Within HISS, the C-for-Si substitution in the near-interface region of SiO2 on polar-oriented 4H-SiC (1.3 Å deep in a-SiO2 on C-face 4H-SiC (000-1), interface 2, 4 O neighbours) (remark: one site in one model; a metastable level in HSE06; involves a charge that breaks a bond of the interface's own; the same calculation in HSE06 missed its lab check) is found to have a (0/-1) charge transition level above the VBM of 4H-SiC of 2.95 eV.
A free-standing 0.22 nm thick (0001) film of tantalum disilicide (P6_222) (1 monolayer) was studied in RPBE on rescaled r²SCAN geometries (remark: the relaxation wasn't fully converged), where its max. site magnetic moment equals 0.82 μB, its lowest signed atom-resolved magnetic moment (positive along the largest moment) equals 0.01 μB and its net total of the atom-resolved magnetic moments (3-atom cell) equals 0.84 μB.
The band of the bend of OH bonded to two Zr (the 3rd highest in wavenumber of 4 such; one mode per cell) at the reacting site after the step O-H* + HfCl4 → O-HfCl3* + HCl on hydroxylated monoclinic ZrO2(001), with 7.5 bridging OH per nm² (1.1 nm² cell) was studied in r²SCAN+rVV10 (remark: such values missed their lab check in r2SCAN+rVV10; the product may have lower forms), where its harmonic wavenumber equals 670 1/cm.
Within rev-vdW-DF2, a 5-layer stack of BN in Ab Ca Ab Ca Ac stacking (anion positions in capital letters, lowest atomic plane first) (remark: not checked against measurements; this method probably binds layers somewhat too strongly) is found to have an interlayer binding energy Eb per interface of 21.30 meV Å⁻².
The reaction RuCp2 → C10H9Ru* + H* (dissociative adsorption) on clean Ir(111) (surface cell area 1.02 nm²) was studied in r²SCAN+rVV10 (remark: this method missed its lab check on barriers; a barrierless path may exist; the saddle may be that of another motion), where its Ea (relative to the adsorbed state) equals 0.20 eV, its ETS − E(separated reactants) equals -0.76 eV, its activation energy of the reverse reaction equals 0.75 eV and its max(Ej − Ei) over all states i and later states j of the reaction path equals 0.20 eV.
Y- and V-codoped o-ZrO2 (Pca2₁), Y at 6.25% and V at 6.25% of the cation sublattice (zero external stress, one Zr28Y2V2O64 SQS supercell, one domain, index 1 for the long axis and 3 for the polar axis, pointing along P relative to fluorite) was studied in DFT-LDA (remark: not checked against measurements; uncertain, as one strain is very soft), where its piezoelectric charge constant d31 equals -1.3 pm/V, its piezoelectric charge constant d32 equals -4.5 pm/V, its piezoelectric charge constant d15 equals 4.6 pm/V and its piezoelectric charge constant d24 equals 12.9 pm/V.
Within r²SCAN on HSE06 geometries, the Cd_Ga-Zn_Ga associate in gallium phosphide (charge -1, spin 1/2, about Cs symmetry, nucleus: P with 2 Ga at 2.31 Å, 1 Zn at 2.36 Å and 1 Cd at 2.55 Å, with the most spin) (remark: the isotropic part lacks core polarization) is found to have an isotropic ³¹P hyperfine coupling constant of 95.5 MHz and a dipolar ³¹P hyperfine coupling T (A∥ = A_iso + 2T) of 96.2 MHz.
Ta_2 supported on β-Si3N4 (10-10) with 4.5 NH2 per nm² and 4.5 NH per nm² (lowest-energy flat-lying configuration) was studied in r²SCAN+rVV10 (remark: may include a change of the surface itself; the flat form isn't level), where its d_min(Ta-Ta) in the cluster equals 2.27 Å, its closest contact with a surface N atom equals 2.25 Å, its Bader charge transfer from the cluster to the support (positive when the cluster loses electrons) equals 0.27 e, its μ_spin(cluster), Hirshfeld equals 1.6 μB and its adhesion energy of the cluster to the support, without cluster relaxation energy (positive = attractive) equals 2.75 eV.